First-principles data

| Crystal | Symmetry | System | Functional | Remark | Result | experiment |
|---|---|---|---|---|---|---|
| SnGe2Si13 | Cm | neutral Si vacancy (site 6 of 9), 32-atom cell | N12 | doubtful: the cell, or its vacuum, may be too small for this result | calculated largest energy gap near the Fermi level 0.292 eV; calculated energy gap between occupied and unoccupied states 0.292 eV | - |
| NiAuSb | F-43m | Hg_Au center, sublattice concentration 1/8 | r²SCAN | - | a 6.052 Å; ⟨dNN⟩ (dopant site, 4-fold coordination) 2.618 Å; relative variation of the volume per atom 0.969 % | - |
| CuCo6Ti5 | C2/m | neutral Va_Co center (13-fold site), vs. pure elements, 24 atoms/cell | HSE | doubtful: it includes the strain energy of another functional's geometry | ΔEf 0.3 eV | - |
| C15 Ni2Gd | - | - | r²SCAN | - | D(E) averaged from about 0.4 eV below to about 0.4 eV above EF 0.625 states/eV per atom; spin polarization near the Fermi level 21.63 %; largest atomic spin magnetic moment 7.217 Bohr magnetons | - |
| Ni2CoV2Si4(100) | I4mm | 3.8 Å thick | HSE | doubtful: it includes the strain energy of another functional's geometry | surface energy γ 1.6 J m⁻² | - |
| Bi3Sr7O2 | I4/mmm | Pb_Sr center (site 3 of 3), sublattice concentration 1/14 | HSE | - | D(E) averaged from about 0.4 eV below to about 0.4 eV above EF 0.220 states/eV per atom | - |
| Sr2Si3 | Cmcm | - | PET-OMat-S (machine-learned potential) | - | average volume per atom 25 Å³/atom | - |
| In8PdY2 | P4/mmm | Ag_In center (site 1 of 3), sublattice concentration 1/24 | GGA-PBEsol | doubtful | substitution energy 0.2 eV | - |
| Ga2Ni4Y2Sr | C2/m | neutral Va_Ni center (9-fold site), vs. pure elements, 27 atoms/cell | r²SCAN | - | ΔEf 1.4 eV | - |
| In5Cu2Sr(001) | C2/m | 12.1 Å thick | r²SCAN | - | D(E) averaged from about 0.2 eV below to about 0.2 eV above EF 0.384 states/eV per atom | - |
| arsenic (As) | C2/m | - | r²SCAN | - | D(E) averaged from about 0.4 eV below to about 0.4 eV above EF 0.399 states/eV per atom | - |
| yttrium disulfide (YS2) | C2/m | (010) surface plane, 4.3 Å thick | HISS+SOC | - | CBM depth below vacuum 2.9 eV | - |
| GaIn3La4O12 | P-1 | - | B3PW91 | doubtful: it includes the strain energy of another functional's geometry | enthalpy of mixing ΔH_mix from the Pnma end members LaInO3 and LaGaO3 14.69 meV/atom | - |
| CoRuTi2Si2(100) | Pmn21 | 5.7 Å thick | r²SCAN+rVV10 | - | D(E) averaged from about 0.2 eV below to about 0.2 eV above EF 0.455 states/eV per atom | - |
| Ni2IrLa(11-20) | R3m | 8.4 Å thick | rMS-RPBEl | - | D(E) averaged from about 0.2 eV below to about 0.2 eV above EF 1.108 states/eV per atom | - |
| PtMn | P4/mmm | Ta substituting for Mn, 1 in 16 | GGA-PBEsol | - | ⟨dNN⟩ (dopant site, 12-fold coordination) 2.733 Å; relative variation of the volume per atom 0.967 % | - |
| CoNb4As | P4/mcc | neutral As_Nb center, vs. pure elements, 24 atoms/cell | OFR2 | doubtful: it includes the strain energy of another functional's geometry | ΔEf 0.4 eV | - |
| Y2Ba2O5(010) | C2/m | 6.4 Å thick | HSE12 | - | CBM depth below vacuum 0.9 eV | - |
| AlCuNiPt | Pmmm | neutral H_i center, 32-atom host supercell | HSE | - | D(E) averaged from about 0.4 eV below to about 0.4 eV above EF 0.202 states/eV per atom | - |
| Au4In2SnSb | I4/mmm | Pb substituting for Sn, 1 in 4 | r²SCAN | - | D(E) averaged from about 0.4 eV below to about 0.4 eV above EF 0.385 states/eV per atom | - |
| IrRuTaMg | F-43m | - | HISS | - | calculated Eg (direct) 0.826 eV | - |
| Rh3Ir | I4/mmm | Ru_Rh center (site 1 of 2), sublattice concentration 1/24 | r²SCAN+rVV10 | - | D(E) averaged from about 0.4 eV below to about 0.4 eV above EF 1.130 states/eV per atom | - |
| Ga4CuY5(101) | P4/mmm | 13.7 Å thick | HSE | doubtful: it includes the strain energy of another functional's geometry | surface energy γ 1.3 J m⁻² | - |
| Ga2In5AlTe2Se6 | Pm | - | PET-MAD-S 1.6+D3(BJ) (machine-learned potential) | - | Hill shear modulus 16.13 GPa; modulus of elasticity (Hill average) 40.75 GPa; frequency of the highest optical mode at Γ in the computed cell 373.8 cm⁻¹; enthalpy of mixing ΔH_mix from the R3m end members In3GaTeSe3 and Al3GaTeSe3 -2.281 meV/atom; Poisson's ratio νH in the Hill approximation 0.264 | - |
| HgN2(010) | C2/m | 8.7 Å thick | HSE | doubtful: it includes the strain energy of another functional's geometry | surface energy γ 0.0 J m⁻² | - |
| TiCo2Ni | P4/mmm | neutral Ni vacancy, 32-atom cell, from the pure elements | GGA-PBEsol | - | ΔEf 2.3 eV | - |
| Zn3S2Te | P3m1 | - | r²SCAN | - | calculated bandgap 0.8 eV | - |
| TiPdIn | P-62m | - | r²SCAN | - | a 7.701 Å; c 3.037 Å; calculated density 8.595 g cm⁻³; average nearest-neighbor distance 2.767 Å; average distance d_avg from Pd to the 11 nearest atoms 2.846 Å | - |
| BaTa2O6 | C2/m | Mo substituting for Ta, 1 in 12 | SOGGA | doubtful | calculated largest energy gap near the Fermi level 2.607 eV | undoped BaTa2O6 (orthorhombic): band gap = 4.1 eV |
| scandium(III) telluride (Sc2Te3) | R-3 | - | r²SCAN | - | single-crystal elastic constant C33 69.95 GPa; single-crystal elastic constant C44 28.31 GPa; Poisson's ratio νH in the Hill approximation 0.225; polycrystalline longitudinal sound velocity 3.828 km s⁻¹; polycrystalline transverse sound velocity 2.280 km s⁻¹; elastic Debye temperature θD 240.1 K | - |
| VMoS3Se | Pmm2 | neutral Mo_V center (next to 2 S and 4 Se), vs. pure elements, 24 atoms/cell | HSE06+D3(BJ) | doubtful: it includes the strain energy of another functional's geometry | ΔEf -0.1 eV | - |
| Ga3AlAuCu3Zr4 | R3m | - | GGA-PBEsol | - | average volume per atom 18 Å³/atom | - |